r2SCAN-L gives cubic BaCrSe3 [Pm-3m] (constrained to the BaMoSe3 lattice) a magnetic moment of 0.57 μB per atom. optPBE-vdW predicts that tetragonal B2Ce2PtRh5 [I4/mmm] has a magnetic moment of 0.11 μB per atom. HSE06 predicts that orthorhombic Fe2GeMnSi [Pmma] has a magnetic moment of 1.70 μB per atom. HSE06 predicts that hexagonal Co4InNi [P-6m2] has a magnetic moment of 1.57 μB per atom.